[rMS-RPBEl] Y2PdAs2(11-20) surface (space group P6_3mc), 8.5 Å film: ionization energy = 3.56 eV
[r²SCAN] InGaP2(11-20) surface (space group R-3m), 8.0 Å film: ionization energy = 5.11 eV
[r²SCAN] Cd2Zn3Se2Te3(010) surface (space group Cm), 4.3 Å film: ionization energy = 5.74 eV
[r²SCAN+SOC] tetragonal GdNbO4(101) surface, 4.7 Å film: ionization energy = 5.40 eV
[HSEsol] Gd2S3-type Y2O3 (space group Pnma), (001) surface, 19.2 Å film: ionization energy = 4.95 eV
[HISS] Al2S3, freestanding sheet: ionization energy = 8.04 eV
[r²SCAN+D3(BJ)] SrAlSiH (space group P3m1), (11-20) surface, 16.8 Å film: ionization energy = 4.16 eV
[SCAN] AgAlSe2(11-20) surface (space group P3m1), 7.4 Å film: ionization energy = 6.00 eV
[r²SCAN] HfGeO4(010) surface (space group Cmmm), 13.3 Å film: ionization energy = 7.68 eV
[PBEsol] TiGeO4(001) surface (space group P2_1/c), 4.9 Å film: ionization energy = 7.11 eV
[PBEsol+D3(BJ)] CsSrBr3 (space group R3c), (11-20) surface, 12.5 Å film: ionization energy = 6.33 eV
[HSE12] MnPd2O6 (space group P-31m), freestanding sheet, 2 layers: ionization energy = 9.47 eV
[HSE06] Rb3HCl2, (11-20)-cut slab, about 9 Å thick ({110} on the underlying cubic axes): ionization energy = 4.43 eV
[MS0] ZrSnSSe3 (space group Pm), freestanding sheet, 1 layer (remark: doubtful): ionization energy = 6.19 eV
[HISS] LuTeH(11-20) surface (space group P-6m2), 5.8 Å film: ionization energy = 5.15 eV
[PBEsol+U] Li2NiO2(0001) surface (space group P-3m1), 14.8 Å film: ionization energy = 3.06 eV